Computed values

compound	space group	system	method	result
SrRu2O6	P-31m, no. 162	+1.5% [1-100]/[0001] shear strain	DFT (r2SCAN)	energy relative to the unstrained cell 0.371 meV/atom; shear stress 0.583 GPa
L12 TiPd3	Pm-3m	-0.75% biaxial strain in the (111) plane	MEAM (force field)	energy relative to the unstrained cell 1.574 meV/atom; mean in-plane stress, positive in tension -2.301 GPa
Na2Bi2O2SSe	P4mm, no. 99	ε = +1.5% along [001], all other strain components zero	DFT (LDA)	energy relative to the unstrained cell 1.197 meV/atom; uniaxial stress, positive in tension 1.351 GPa
Mg2ZnN2	I4/mmm	+1% uniaxial strain along [100]	DFT-PBEsol	energy relative to the unstrained cell 0.829 meV/atom; uniaxial stress, positive in tension 2.338 GPa
Mg3SSe2	Immm, no. 71	ε_biax = +2% in the (001) plane	PET-OMat-S (machine-learned potential)	energy relative to the unstrained cell 6.489 meV/atom; mean in-plane stress, positive in tension 2.576 GPa
Sb2O3	P21/c	-3.6% biaxial strain in the (010) plane	PET-OMat-S+D3(BJ) (machine-learned potential)	energy relative to the unstrained cell 14.62 meV/atom; mean in-plane stress, positive in tension -4.079 GPa
zirconium germanate (ZrGeO4)	I4_1/a, no. 88	ε_biax = -0.75% in the (001) plane	DFT-PBEsol	energy relative to the unstrained cell 1.718 meV/atom; mean in-plane stress, positive in tension -3.557 GPa
ordered Rb0.5K0.5LiSe	P4mm, no. 99	ε_biax = +3% in the (110) plane	DFT-PBEsol	energy relative to the unstrained cell 6.590 meV/atom; mean in-plane stress, positive in tension 1.371 GPa